Computed values

Crystal, Case, Theory, Remark, Result
gas-phase formation of Si(CH3)3(OCH3) and Al(CH3O)(CH3)2 from Si(CH3)2(OCH3)2 and Al(CH3)3 via ligand exchange, -, ωB97M-V//ωB97X-D3(BJ), not checked against measurements, reaction enthalpy at 298 K -25.4 kJ/mol; Gibbs energy of reaction at 100 °C and 1 bar -28.2 kJ/mol; Gibbs energy of reaction at 200 °C and 1 bar -29.4 kJ/mol; Gibbs energy of reaction at 300 °C and 1 bar -30.7 kJ/mol; Gibbs energy of reaction at 400 °C and 1 bar -32.1 kJ/mol
the gas-phase ligand exchange SnCl2 + AlH(CH3)2 → SnHCl + Al(CH3)2Cl, -, ωB97M-V//ωB97X-D3(BJ), not checked against measurements, reaction enthalpy at 298 K -25.9 kJ/mol; Gibbs energy of reaction at 100 °C and 1 bar -26.2 kJ/mol; Gibbs energy of reaction at 200 °C and 1 bar -26.4 kJ/mol; Gibbs energy of reaction at 300 °C and 1 bar -26.5 kJ/mol; Gibbs energy of reaction at 400 °C and 1 bar -26.6 kJ/mol
gas-phase formation of SiH2ICH2CH3 and Al(C2H5)2I from SiH2I2 and Al(C2H5)3 via ligand exchange, -, CCSD(T)//ωB97X-D3(BJ), not checked against measurements, reaction enthalpy at 298 K -105.9 kJ/mol
"O + W(CH3)6 → OH + W(CH2)(CH3)5 (abstraction, gas phase)", -, PBE0-D3(BJ)//ωB97X-D3(BJ), "the same calculation in ωB97M-V missed its lab check on transition metals' reaction enthalpies; a species has a lower, rearranged form", reaction enthalpy at 298 K -31.7 kJ/mol
gas-phase oxygen transfer Ir(hfac)(CO) + N2O → IrO(hfac)(CO) + N2, hfac: hexafluoroacetylacetonate, PW6B95-D3(BJ)//ωB97X-D3(BJ), the same calculation in ωB97M-V missed its lab check on transition metals' reaction enthalpies; strong spin-orbit coupling is left out, reaction enthalpy at 298 K -209.8 kJ/mol
the gas-phase protolysis GeHF3 + HF → GeF4 + H2, -, PBE0-D3(BJ)//ωB97X-D3(BJ), -, reaction enthalpy at 298 K -27.0 kJ/mol
gas-phase oxidative addition Ru(PhEt) + CH4 → RuH(PhEt)(CH3), PhEt: ethylbenzene, ωB97M-V//ωB97X-D3(BJ) (ωB97X-V for some structures), this method missed its lab check on transition metals' reaction enthalpies, reaction enthalpy at 298 K -75.2 kJ/mol; Gibbs energy of reaction at 100 °C and 1 bar -18.2 kJ/mol; Gibbs energy of reaction at 200 °C and 1 bar -2.8 kJ/mol; Gibbs energy of reaction at 300 °C and 1 bar 12.4 kJ/mol; Gibbs energy of reaction at 400 °C and 1 bar 27.3 kJ/mol